Computed values

amorphous hafnium-silicon-nitrogen-oxygen (18.2 at.% Hf, 18.2 at.% Si, 18.2 at.% N and 45.5 at.% O), oxygen antisite on the nitrogen site | HSE06 (remark: this method failed its lab check in oxides; a learned potential made the glass; the carrier often lies away from the defect) | site-to-site standard deviation of the ε(+1/0) transition level relative to the valence band maximum 0.41 eV | site-to-site standard deviation of the ε(0/-1) transition level relative to the valence band maximum 0.39 eV
amorphous silicon-oxygen (33.3 at.% Si and 66.7 at.% O), electrons trapped by the film itself | HSE06 (remark: this method failed its lab check; a learned potential made the glass; HSE06 spreads holes too much in silica) | site-to-site standard deviation of the ε(-1/-2) transition level relative to the valence band maximum 0.29 eV | site-to-site standard deviation of the ε(0/-2) transition level relative to the valence band maximum 0.19 eV